Computed values

1. Bi3K4SbO12 (R-3): r²SCAN magnetization M 0.00 μB/atom
2. LaBiOS2 (P4/nmm): r2SCAN+rVV10 magnetization M 0.00 μB/atom
3. Chevrel-phase CeMo6Se8 (R-3): r²SCAN (remark: the magnetic order is undecided) magnetization M 0.03 μB/atom
4. RuInSr2O6 (P21/c): r²SCAN magnetization M 0.00 μB/atom
5. AlCo4Fe6Mn (Pmm2): r²SCAN magnetization M 0.00 μB/atom
6. Nb8BaO14 (P-3m1): r²SCAN (remark: the magnetic order is undecided) magnetization M 0.04 μB/atom
7. Sn2Ta7NaC6 (P-3m1): r²SCAN magnetization M 0.00 μB/atom
8. Co4LuB4 (P42/nmc): r²SCAN magnetization M 0.00 μB/atom
9. SbTeS (P-1): r2SCAN+rVV10 magnetization M 0.00 μB/atom
10. Mo6Li3NaSe6S2 (R3): r2SCAN+rVV10 magnetization M 0.00 μB/atom
11. Tl3CsF4 (P4/nmm): r2SCAN+rVV10 magnetization M 0.00 μB/atom
12. Au3SbS3 (R3c): r²SCAN magnetization M 0.00 μB/atom
13. Tl2Ge5S6 (P21): vdW-DF3-opt2 magnetization M 0.00 μB/atom
14. In23RuAs7Te24Se (Cm): r2SCAN+rVV10 (remark: the magnetic order is undecided) magnetization M 0.00 μB/atom
15. Ga3Rh2As4 (P-4m2): r2SCAN+rVV10 (remark: the magnetic order is undecided) magnetization M 0.06 μB/atom
16. KCoO2 (R-3m): r2SCAN+U+rVV10 magnetization M 0.00 μB/atom
17. Zr5CN4 (C2/m): r²SCAN magnetization M 0.00 μB/atom
18. Na7EuBe8SiO32As7 (P1): r²SCAN (remark: the magnetic order is undecided) magnetization M 0.12 μB/atom
19. Sc2GeTe (P4/nmm): r²SCAN magnetization M 0.00 μB/atom
20. MgK6O4 (P63mc): r²SCAN magnetization M 0.00 μB/atom
21. GaPtGeSe6 (Cm): r2SCAN+D4 magnetization M 0.00 μB/atom
22. HfCdPbCaO6 (R3): r²SCAN magnetization M 0.00 μB/atom
23. TiAl4O8 (C2/m): r²SCAN magnetization M 0.00 μB/atom
24. Mn4Sn3 (Pnma): r²SCAN magnetization M 2.07 μB/atom
25. Mg3W4O16 (P-1): r2SCAN+U (remark: the magnetic order is undecided) magnetization M 0.04 μB/atom
26. AlFe11Y (P4/nmm): r²SCAN magnetization M 2.24 μB/atom
27. Ta49Si23 (P422): r²SCAN magnetization M 0.00 μB/atom
28. SnPbBe22Cu20Ni4 (P4mm): r²SCAN (remark: the magnetic order is undecided) magnetization M 0.00 μB/atom
29. Ru4HgAg3O12 (C2/m): r²SCAN magnetization M 0.00 μB/atom
30. InLa2H2 (I4/mmm): r2SCAN+rVV10 magnetization M 0.00 μB/atom
31. layered NbLiO2: r²SCAN magnetization M 0.00 μB/atom
32. Pd3Te2 (Cmcm): r2SCAN+rVV10 magnetization M 0.00 μB/atom